Computed values

amorphous oxide with a metal composition of In:Ga:Zn = 4:1:1, O atom (bonded to 2 In and 1 Ga; 1.66 Å from the defect) at interstitial H (charge +1; as a hydroxyl; nearest metals In at 2.7 Å, Ga at 2.7 Å, In at 2.7 Å, In at 2.8 Å and In at 2.9 Å) by HSE06 on r2SCAN geometries (remark: such values missed their lab check; a learned potential made the glass) -> ¹⁷O NMR quadrupolar coupling parameter C_Q 3.06 MHz
Si-N cleavage reaction in silicon nitride wet etching by aqueous HF2⁻ (model cluster Si(NH2)2F-NHSiH3), 3 added explicit waters, c(etchant) = 1 mol/L, along the associative path by PBE0-D3(BJ)/SMD//B3LYP-D4 (remark: this method missed its lab check; probably overstates the barrier, as another protonated group would leave first; another path, with a much lower barrier, may be taken instead; ωB97M-V's Si-N barriers are far below those from measured etch rates) -> ΔG‡(25 °C, largest rise from reactants or any earlier minimum) 59.3 kJ mol⁻¹, log₁₀(k_TST/s⁻¹) per bond (25 °C, [etchant] = 1 M) 2.4
the gas-phase dissociative ionization e⁻ + RhOBr2 → RhBr2 + O⁺ + 2 e⁻ by r2SCAN-D4//ωB97X-D3(BJ) (remark: not checked against measurements) -> minimum energy thermochemically required for the reaction at 0 K 17.82 eV
amorphous SiO2 film surface with an areal OH density of 4.1/nm², (1-ethyl-1,4-cyclohexadiene)(ethylbenzene)ruthenium adsorbed on a full inhibitor layer of butylphosphonic acid (bound by BuPO3H2 + OH* → PC4H10O3* + H2O; 3.4 per nm²), 1.45 nm² periodic slab model by transition-state theory on HSE06-D3(BJ)//r2SCAN+rVV10 (remark: not checked against measurements; one patch of a glass that a learned potential made; the slab has a lower form; with estimated vibrations) -> Arrhenius activation energy Ea,des for desorption of the intact molecule, T = 250 °C 0.75 eV, log10(k_des/s⁻¹) for molecular desorption at 150 °C 10.2, log10(k_des/s⁻¹) for molecular desorption at 250 °C 11.9, log10(k_des/s⁻¹) for molecular desorption at 350 °C 13.0
rock salt AlN with Zr on 6.25% of the cation sites and compensating vacancies on 2.08% of the cation sites, stress-free, one quasi-random Al44Zr3N48 cell by HSE06 on r2SCAN+rVV10 geometries (remark: not checked against measurements) -> valence band top measured from that of the wurtzite phase, using anion alignment -0.42 eV, E_CBM − E_CBM(wurtzite), aligned at the anions -0.81 eV
gaseous Te(CF3)2, name: bis(trifluoromethyl)tellurium by ωB97M-V//ωB97X-D3(BJ) -> r_rms of the extra electron's orbital in the relaxed anion 2.0 Å
an isolated pair of neutral Pd and Pb atoms, lowest electronic state found, spin-unrestricted by scalar-relativistic ωB97M-V (remark: unlike r2SCAN's) -> net unpaired electron count at an internuclear distance of 0.6 Å 2
SiO2/4H-SiC (polar faces), Si atom (bonded to 4 C at 1.89 Å; 3.6 Å from the defect's centre; 5.7 Å into the 4H-SiC from the interface at the Si face (0001) of 4H-SiC) at interstitial H (charge -1; 2.5 Å into the 4H-SiC from the interface at the Si face (0001) of 4H-SiC) in a stack by DFT-HSE06 (remark: one small model of the interface) -> IAO atomic charge of silicon in the electronic ground state 1.05 e
gas-phase ion-pair formation e⁻ + Ru(C2Me2)(CO)3 → Ru(CO)3⁻ + MeC≡CMe⁺ + e⁻, C2Me2: 2-butyne by B2GP-PLYP-D3(BJ)//ωB97X-D3(BJ) (remark: not checked against measurements) -> minimum energy thermochemically required for the reaction at 0 K 9.39 eV
conversion of [GeF3(OH)(H2O)2] to [GeF4(H2O)2] in water with uptake of HF and release of H2O by ωB97M-V/C-PCM//B3LYP-D4 with no outer waters (remark: not checked against measurements, and ωB97M-V/SMD's mean absolute error on binding constants is 8.1 log units) -> log Keq at 25 °C 5.8
elementary step *Al(CH3CH(CH2)CH3)2Cl → *Al(CH3CH(CH2)CH3)2 + *Cl over the Al-terminated RuAl (100) facet by optB88-vdW//rev-vdW-DF2 (remark: the same calculation in rev-vdW-DF2 missed its lab check) -> barrier height from the adsorbed reactant to the transition state 0.46 eV, apparent activation barrier, referenced to the gas-phase reactant -1.67 eV
amorphous In-Zn oxide (In:Zn = 5:1), O atom (bonded to 2 In and 2 Zn; 3.80 Å from the defect) at an O vacancy (charge +2; the missing O was bonded to 3 In and 1 Zn; nearest metals Zn at 2.5 Å, In at 2.6 Å, In at 2.7 Å, In at 2.7 Å and In at 3.0 Å) by DFT-r2SCAN (remark: such values missed their lab check; a learned potential made the glass) -> ¹⁷O NMR quadrupolar coupling parameter C_Q -3.19 MHz, ηQ 0.59
individual Bi atom on an uncovered AlN(10-10) substrate, non-reacted adsorption configuration by rev-vdW-DF2 (remark: the same calculation in r2SCAN+rVV10 missed its lab check) -> atomic binding energy to the surface, referenced to the atom in vacuum (positive if bound) 2.19 eV
Al at the Rh(111)/TiN(111) coincidence interface with N-terminated TiN, A = 1.00 nm² per solute, coincidence lattice of 16:13 surface meshes, azimuthal rotation 13.9°, TiN strained by -0.4% and -0.4% by DFT-r2SCAN (remark: not checked against measurements; an idealized interface, with no sites tried inside the TiN; the host has moments that may be an artifact) -> surface segregation energy E_seg^surf relative to substitution in bulk Rh, solute on the TiN fracture surface (negative if bound) 0.00 eV
decomposition of adsorbed Al(CH3CH(CH3)O)(C2H5)2 to adsorbed Al(C2H5)2 and CH3CH(CH3)O on aluminum-terminated Al3Ti(110) by harmonic transition-state theory on optB88-vdW//rev-vdW-DF2 (remark: the same calculation in rev-vdW-DF2 missed its lab check on barriers; only an estimate, as no saddle converged; a reactant or product has no intact minimum) -> log10 of the reverse rate coefficient in s⁻¹ per surface site at 300 °C, for unit coverages of the reacting species 8.5
gaseous TaCl4(SMe), name: tetrachloro(methanethiolato)tantalum by ωB97X-D3(BJ) -> widest angle at tantalum between Ta–Cl and Ta–S bonds 119 deg
reaction Ni(PF3)3(g) + e⁻ → Ni(PF3)2(g) + PF3⁺(g) + 2e⁻ by PBE0-D3(BJ)//ωB97X-D3(BJ) (remark: not checked against measurements) -> minimum energy thermochemically required for the reaction at 0 K 12.78 eV
4H-SiC, B atom occupying a Si lattice site complexed with O in an interstitial position, 4H polytype, charge 0, spin 1/2, on the hexagonal site of Si, about C1 symmetry, nucleus: O with 1 B at 1.38 Å and 1 C at 1.44 Å, part of the defect, 2.29 Å from the atom with the most spin by DFT-HSE06 -> smallest-magnitude principal value of the ¹⁷O hyperfine tensor -120 MHz, ¹⁷O A-tensor eigenvalue of intermediate magnitude -121 MHz, oxygen-17 hyperfine interaction tensor eigenvalue farthest from zero -149 MHz, core-polarization contribution to the ¹⁷O isotropic hyperfine coupling constant 5.47 MHz
free-standing 2H-MoS2 monolayer containing W_Mo beside V_S by dielectric-dependent range-separated hybrid r2SCAN (remark: such values missed their lab check) -> trap level Et − Ev (0/-) 2.09 eV, trap depth Ec − Et (0/-) 0.66 eV, (0/-1) transition level referenced to vacuum -4.57 eV
the gas-phase ion-pair formation e⁻ + InMe2(OtBu) → InMe(OtBu)⁺ + CH3⁻ + e⁻ by r2SCAN-D4//ωB97X-D3(BJ) (remark: not checked against measurements) -> minimum energy thermochemically required for the reaction at 0 K 8.80 eV
gaseous SiHClBrI, name: bromochloroiodosilane by CCSD(T)//ωB97X-D3(BJ) (remark: not checked against measurements) -> adiabatic electron affinity (EA_a) 1.05 eV, first VDE of the corresponding monoanion 2.56 eV
amorphous Al2O3 film surface with an areal OH density of 7.2/nm², reaction O-H* + Mo(PhEt)2 → O-Mo(PhEt)(PhEt·H)* (Mo(PhEt)2 = bis(ethylbenzene)molybdenum) at a full inhibitor layer of bis(dimethylamino)dimethylsilane (bound by SiMe2(NMe2)2 + H* → SiC4H12N* + C2H7N; 1.8 per nm²), 10 Pa gas pressure, 1.11 nm² cell by transition-state theory on r2SCAN+rVV10 (remark: not checked against measurements; a spectator ligand has slipped on or left its metal; an unconfirmed saddle; crowded by its periodic images; one patch of a glass that a learned potential made; the product can fall back, so it assumes a further step that takes 1 s; the slab has a lower form; with estimated vibrations) -> log10(net TOF / s⁻¹) at 150 °C, without competing reactions -30.6, log10(net TOF / s⁻¹) at 250 °C, without competing reactions -27.5, log10(net TOF / s⁻¹) at 350 °C, without competing reactions -25.6
Si(001)–SiO2 interface, Si atom (bonded to 3 O at 1.63 to 1.66 Å and 1 Si at 2.42 Å; 1.4 Å from the defect's centre; 2.5 Å into the amorphous SiO2 from the interface) at an O vacancy (charge 0; 3.1 Å into the amorphous SiO2 from the interface) in a stack by HSE06 ΔSCF (remark: atoms' shifts narrowly missed their lab check; one small model of the interface; the frozen core made Si's shifts 12% too large in test molecules) -> Si 2p CLS vs. the same atom with the defect absent -0.62 eV
amorphous oxide with a metal composition of In:Ga:Zn = 1:4:1, In atom (neighbours O at 2.05, 2.10, 2.13, 2.18 and 2.18 Å; nearest metal Zn at 3.05 Å; 4.47 Å from the defect) at an O vacancy (charge +1; the missing O was bonded to 1 In and 2 Ga; nearest metals In at 1.4 Å, Ga at 1.8 Å, Ga at 3.2 Å, Ga at 3.3 Å and Ga at 3.4 Å) by DFT-r2SCAN (remark: not checked against measurements; a learned potential made the glass; this method's Ga and In couplings were 30 to 70% too small in two measured radicals; the isotropic part lacks core polarization; this form is never the stable one in HSE06) -> isotropic hyperfine interaction with the indium-115 nucleus 36.6 MHz, principal value of A(¹¹⁵In) with the smallest magnitude 34.0 MHz, intermediate-magnitude principal value of the ¹¹⁵In hyperfine tensor 34.4 MHz, ¹¹⁵In A-tensor principal value (largest by absolute value) 41.3 MHz
a-ZrO2, reaction Zr-O + H2 → Zr-H + H-O of one molecule with one Zr-O bond, one typical bond, r = 2.02 Å, θ(Zr–O–Zr) = 107°/145° to it, nearest neighbors of attacked Zr: 7 O, of leaving O: 3 Zr by r2SCAN on r2SCAN+rVV10 geometries (remark: not checked against measurements; a learned potential made the glass; the search is unsure in glasses with a metal) -> energy of the pre-reaction complex relative to the gas-phase molecule and the bare glass 0.91 eV
gas-phase H⁺ formation via e⁻ + HI → I + H⁺ + 2e⁻ by r2SCAN-D4//ωB97X-D3(BJ) (remark: not checked against measurements) -> minimum energy thermochemically required for the reaction at 0 K 16.58 eV
R-type WSe2 homobilayer with AbA BcB stacking, biaxial strain of -2%, stacking sequence read from the bottom up, capital letters denote anions by HSE06-D3(BJ) on r2SCAN+rVV10 geometries (remark: not checked against measurements) -> electrostatic potential difference (vacuum above minus vacuum below) -37.8 mV
interstitial N2 in amorphous In-Zn-O (In:Zn = 2:1), cavity-adjacent position occupied in the 0 charge state by molecular N2, both N atoms uncoordinated by metal, εF at the CBM, chemical potential taken from N2 gas by HSE06 (relaxed in HSE06) (remark: a learned potential made the glass; not checked against measurements; without dispersion; one site in one model; the glass itself moved as HSE06 relaxed it) -> E^f (q = 0) 1.51 eV
an isolated pair of neutral O and Zr atoms, lowest electronic state found, spin-unrestricted by scalar-relativistic r2SCAN -> ⟨S²⟩(R = 0.15 Å) 0.00, ⟨S²⟩(R = 0.2 Å) 0.00, ⟨S²⟩(R = 0.25 Å) 2.00, ⟨S²⟩(R = 0.3 Å) 2.00, ⟨S²⟩(R = 0.35 Å) 2.00, ⟨S²⟩(R = 0.4 Å) 2.00
a-Si3N4 with 4.3 NH2/nm² and 4.3 NH/nm², reaction [C5H7O2]* + Ru(cymene)(chd) → [C5H7O2]Ru(cymene)* + chd (Ru(cymene)(chd) = (1,3-cyclohexadiene)(p-cymene)ruthenium) at a full inhibitor layer of acetylacetone (enol) (bound by Hacac + NH2* → C5H7O2* + NH3; 3.4 per nm²), 10 Pa gas pressure, 1.16 nm² cell by transition-state theory on HSE06-D3(BJ)//r2SCAN+rVV10 (remark: not checked against measurements; its edge-sharing tetrahedra may be unusually reactive; no saddle was found; one patch of a glass that a learned potential made; the products lie above the transition state; the slab has a lower form; with estimated vibrations) -> log10(net TOF / s⁻¹) at 150 °C, without competing reactions -27.8, log10(net TOF / s⁻¹) at 250 °C, without competing reactions -22.5, log10(net TOF / s⁻¹) at 350 °C, without competing reactions -18.9
gaseous AsCl2, name: arsenic dichloride by ωB97M-V//ωB97X-D3(BJ) -> positive-ion energy change on relaxing from the neutral's geometry -0.15 eV
the reaction CH2N(CH2)CHCH* → CH2NCH2* + C2H2* on Ni-terminated δ-Ni2Si(100) (axes b < a < c) by harmonic transition-state theory on rev-vdW-DF2 (remark: this method missed its lab check on barriers) -> log10(kf/s⁻¹) at 200 °C 4.3, log10(kf/s⁻¹) at 300 °C 6.1, log10(kf/s⁻¹) at 400 °C 7.3, log10 of the reverse rate coefficient in s⁻¹ per surface site at 300 °C, for unit coverages of the reacting species 4.4